Simulation summary

We ran r²SCAN on Cu5Au3Te in No. 129 and found that its shear modulus is 21 GPa and its Young's modulus E is 61 GPa.

When SrMgZn3Se5 in No. 198 is calculated with r2SCAN+rVV10, the shear modulus is 22 GPa and the Young's modulus E is 58 GPa.

We ran r²SCAN on Sc3SiB4 in No. 47 and found that its shear modulus is 152 GPa and its Young's modulus E is 346 GPa.

When Al2TiN2 in No. 187 is calculated with r²SCAN, the shear modulus is 92 GPa and the Young's modulus E is 235 GPa.

When LaBi2O4I in No. 123 is calculated with r²SCAN, the shear modulus is 35 GPa and the Young's modulus E is 90 GPa.

We ran r2SCAN+D4 on 1T-titanium ditelluride and found that its shear modulus is 18 GPa and its Young's modulus E is 45 GPa.

When CsBa2Pu2O6F in No. 63 is calculated with r2SCAN+rVV10, the shear modulus is 40 GPa and the Young's modulus E is 105 GPa.

When Ru2VIn in No. 225 is calculated with r2SCAN+rVV10, the shear modulus is 105 GPa and the Young's modulus E is 275 GPa.

When W6PoSe6S5 in P31m is calculated with r2SCAN+D4, the shear modulus is 35 GPa and the Young's modulus E is 85 GPa.

We ran r2SCAN+rVV10 on LuYS3 in No. 62 and found that its shear modulus is 36 GPa and its Young's modulus E is 93 GPa.

When Ba31O30(OH)Br in No. 107 is calculated with r²SCAN, the shear modulus is 31 GPa and the Young's modulus E is 80 GPa.

When SrLu2Y9Zn2S10 in No. 129 is calculated with r²SCAN, the shear modulus is 52 GPa and the Young's modulus E is 130 GPa.